Computed values

## Sr2Sc [I4/mmm, No. 139]
MACE-MPA-0 (machine-learned potential) results
lowest zone-center optical phonon frequency (negative if imaginary): 79.02 cm-1

## InGa3PAs3 [Pmm2, No. 25]
DFT (PBEsol) results
volume per atom: 23.3 Å^3/atom